Computed values

At the vdW-DF2 level, Ti2FeCoSb2 [I-42d] shows a density of states within about 0.4 eV of the Fermi level of 0.734 states/eV per atom, a spin polarisation near the Fermi level of -43.47 % and a largest spin moment on one atom of 1.282 μB.
According to EV93, a neutral Pd vacancy (next to 10 Ag and 2 Pd) in Pd3Ag5 [Cmmm] (32-atom cell) has a density of states within about 0.4 eV of the Fermi level of 0.365 states/eV per atom.
According to DFT-r2SCAN, a neutral Cu vacancy (9-fold site) in Au2Cu2Sn [I4mm] (25-atom cell) has a density of states within about 0.4 eV of the Fermi level of 0.298 states/eV per atom.
At the DFT-r2SCAN level, an In(Ag) center in SrAg3Al2 [P6/mmm] (1 out of 18) shows a density of states within about 0.4 eV of the Fermi level of 0.410 states/eV per atom.
At the DFT-r2SCAN level, LaScTi2O6 [R3] shows a density of states within about 0.4 eV of the Fermi level of 0.437 states/eV per atom, a spin polarisation near the Fermi level of 97.52 % and a largest spin moment on one atom of 0.960 μB.
According to vdW-DF3-opt2, Ti substituting for W (site 3 of 5) in V2W5C2N5 [P3m1] (20% Ti) has a density of states within about 0.4 eV of the Fermi level of 0.445 states/eV per atom.
At the HSE12s level, a neutral B vacancy in ScAl2B6 [P6/mmm] (54-atom cell) shows a density of states within about 0.4 eV of the Fermi level of 0.154 states/eV per atom.
At the DFT-PBEsol level, a W(Hf) center (3-fold site) in Hf8CN4 [R-3m] (1 out of 32) shows a density of states within about 0.4 eV of the Fermi level of 0.433 states/eV per atom.
According to DFT-PBEsol, an Al(Ni) center in Ti2NiB2 [P4/mbm] (1 out of 8) has a density of states within about 0.4 eV of the Fermi level of 0.586 states/eV per atom.
According to DFT-PBEsol, a Sb(Mo) center (site 3 of 4) in TaMo4Se10 [P1] (1 out of 8) has a density of states within about 0.4 eV of the Fermi level of 0.290 states/eV per atom.
According to rev-vdW-DF2, Sb substituting for Ti in TiCr2 [Fd-3m] (25% Sb) has a density of states within about 0.4 eV of the Fermi level of 0.720 states/eV per atom.
At the DFT-r2SCAN level, an Ir(Zr)^× center (15-fold site) in Zr10IrSb5 [C2] (32-atom host supercell) shows a density of states within about 0.4 eV of the Fermi level of 0.708 states/eV per atom.
According to HSE06+D3(BJ), Mo3ReS6Se2 [Imm2] has a density of states within about 0.4 eV of the Fermi level of 0.181 states/eV per atom.
At the DFT-r2SCAN level, a H(i)^× center in SrMo2Si2C [P4/mmm] (24-atom host supercell) shows a density of states within about 0.4 eV of the Fermi level of 0.424 states/eV per atom.
At the DFT-r2SCAN level, La6SbBi5 [C2/m] shows a density of states within about 0.4 eV of the Fermi level of 0.131 states/eV per atom.
At the rev-vdW-DF2 level, ZrPd6Si4 [P-6m2] shows a density of states within about 0.4 eV of the Fermi level of 0.401 states/eV per atom.
According to DFT-r2SCAN, Co substituting for Mn (site 4 of 4) in HfTa3Mn8 [P3m1] (4.17% Co) (remark: doubtful: the cells may be in different spin or electronic states, so their differences needn't come from the stated change) has a density of states within about 0.4 eV of the Fermi level of 0.843 states/eV per atom, a spin polarisation near the Fermi level of 5.41 % and a net spin moment of the cell of 28.99 μB.
According to optB88-vdW, a N(i)^× center in Y2Pt8P [Cm] (33-atom host supercell) has a density of states within about 0.4 eV of the Fermi level of 0.445 states/eV per atom.
According to DFT-r2SCAN, a V(Sc)^× center (site 2 of 2) in Sc6Sb3AsSe2 [C2/m] (36-atom host supercell) has a density of states within about 0.4 eV of the Fermi level of 0.270 states/eV per atom.
At the AM05 level, Pt substituting for Rh (12-fold site) in YRh3P [I4mm] (1 in 15) shows a density of states within about 0.4 eV of the Fermi level of 0.580 states/eV per atom.
According to HSEsol, MgSc2Au [P4/mmm] has a density of states within about 0.4 eV of the Fermi level of 0.348 states/eV per atom.
At the DFT-r2SCAN level, RbF2 [I4/mmm] (remark: doubtful: the average over energy may be far from the value at the Fermi level itself, and can even change the other way) shows a density of states within about 0.4 eV of the Fermi level of 0.867 states/eV per atom.
At the optB88-vdW level, a Bi(Zr) center (site 1 of 3) in Zr3MoAl2N2 [P3m1] (1 out of 12) shows a density of states within about 0.4 eV of the Fermi level of 0.426 states/eV per atom.
According to HLE17, Be17Hf2 [R-3m] has a density of states within about 0.4 eV of the Fermi level of 0.162 states/eV per atom.
At the DFT-HSE06 level, V2WSi6 [C222] shows a density of states within about 0.4 eV of the Fermi level of 0.276 states/eV per atom.
At the DFT-HSE06 level, LaYIrZn [F-43m] shows a density of states within about 0.4 eV of the Fermi level of 0.448 states/eV per atom.
According to AM05, a V(Ag)^× center (site 4 of 7) in MgAg14Al [Amm2] (32-atom host supercell) (remark: doubtful) has a density of states within about 0.4 eV of the Fermi level of 0.301 states/eV per atom.
According to DFT-r2SCAN, Mg4Au3Ga [P4/mmm] has a density of states within about 0.4 eV of the Fermi level of 0.292 states/eV per atom.
According to DFT-HSE06, an In(Au) center (site 2 of 3) in Ba2Au4Ga3Sn [C222] (1 out of 12) has a density of states within about 0.4 eV of the Fermi level of 0.406 states/eV per atom.
According to r2SCAN+SOC, Hf6TiN7 [R-3m] has a density of states within about 0.4 eV of the Fermi level of 0.313 states/eV per atom.
According to DFT-PBEsol, a vanadium atom occupying a Mn lattice site in MnCu2Ga [Fm-3m] (1 out of 8) has a density of states within about 0.4 eV of the Fermi level of 0.413 states/eV per atom, a spin polarisation near the Fermi level of 6.77 %, a net spin moment of the cell of 26.51 μB and a largest spin moment on one atom of 3.434 μB.
According to DFT-PBEsol, Ti3Ga2N [P4132] has a density of states within about 0.4 eV of the Fermi level of 0.692 states/eV per atom, a shear modulus (Hill average) of 108.9 GPa, a Young's modulus (Hill average) of 269.8 GPa, an elastic constant C11 of 317.6 GPa, an elastic constant C12 of 98.99 GPa and an elastic constant C44 of 108.7 GPa.